DFT results

According to DFT (PBEsol), a (112̄0) slab of LaSF (P6̄m2) (16.4 Å thick) has an E_vac − E_CBM of 3.36 eV.
According to DFT (PBEsol), RhGeTe (Pbca) has an enthalpy of formation of -0.53 eV atom⁻¹.
According to PET-OMat-S (machine-learned potential), Ti₇NbN₈ (R3̄m) has a C44 of 170.4 GPa and a ν_VRH of 0.275.
At the HSE06 hybrid DFT level, As_Ga⁰ (next to 1 As and 3 Sb) in InGa₄As₂Sb₃ (Cm) (relative to the pure elements, supercell of 30 atoms) (remark: doubtful: it includes the strain energy of another functional's geometry) shows a ΔEf of 2.11 eV.
At the DFT-LDA level, Mg₂LaPt₂ (I4/mmm) shows a DOS near EF (about ±0.2 eV) of 0.448 states/eV per atom.
At the r2SCAN meta-GGA level, a (0 1 0) slab of V₂Ti₂O₇ (P1̄) (10.0 Å thick) shows a calculated band gap Eg of 0.24 eV.
According to HSE06 hybrid DFT, Hf₃Zr₃P₂As₂ (Cm) has a mean atomic volume of 19.7 Å³ per atom.
At the r2SCAN meta-GGA level, Hf₃ZrTi₂N₆ (P4/mmm) shows a DOS near EF (about ±0.4 eV) of 0.384 states/eV per atom.